Calculated properties

potassium silver iron chloride (KAgFeCl₅) (C2/c, No. 15); r2SCAN+U+rVV10; electrons per atom (filled shells, Cl 3p): 5.6; band centre from the valence band top (filled shells, Cl 3p): -3.14 eV
Nb-Pd-Al compound Nb₁₂PdAl₃ (Pmmm, No. 47); r2SCAN; volume: 17.4 Å³/atom
Sc2HfIr3Ge3 (Amm2); r2SCAN; interband ε2 (3 eV): 17; interband ε2 (5 eV): 10
Y-Co-Al compound Y₇Co₆Al₇ (P4/mbm, No. 127); r2SCAN; mean Bader basin volume (Y): 16.2 Å³; mean Bader basin volume (Co): 23.8 Å³; mean Bader basin volume (Al): 16.7 Å³
La-Pd-Ga compound La₃Pd₇Ga₄ (C2/m, No. 12); r2SCAN; mean Bader basin volume (La): 20.8 Å³; mean Bader basin volume (Pd): 20.4 Å³; mean Bader basin volume (Ga): 16.0 Å³
strontium zinc nickel fluoride (SrZnNi₂F₈) (Cmmm, No. 65); r2SCAN+U; distance to the next valence band of its spin: 0.00 eV
Sr2Pd12P7 (P-3); r2SCAN; mean Bader charge (Sr): 1.39 e; mean Bader charge (Pd): -0.08 e; mean Bader charge (P): -0.25 e
C₄H₁₈Cl₆Hg₃N₂O₂S₂ (P1̄, No. 2); r2SCAN+rVV10; electron effective mass: 1.30 m_e
potassium yttrium vanadium bromide (KYVBr₆) (P3̄1c, No. 163); r2SCAN+U+rVV10 shifted to the HSE06 gap; refractive index at 589 nm (across c): 1.83; refractive index at 589 nm (along c): 1.80
AcCdOP (P4/nmm, No. 129); r2SCAN; electrons per atom (filled shells, Ac 6d): 1.3; band centre from the valence band top (filled shells, Ac 6d): -3.48 eV; electrons per atom (filled shells, Ac 5f): 0.5; band centre from the valence band top (filled shells, Ac 5f): -2.88 eV; electrons per atom (filled shells, Cd 4d): 10; band centre from the valence band top (filled shells, Cd 4d): -8.86 eV
Hf3Ir2In3 (P-62m); r2SCAN; mean Bader charge (Hf): 1.63 e; mean Bader charge (Ir): -1.97 e; mean Bader charge (In): -0.31 e
BrCl₆K₂U (P1, No. 1); r2SCAN+U; distance to the next valence band of its spin: 0.22 eV; distance to the valence top of the other spin: 0.02 eV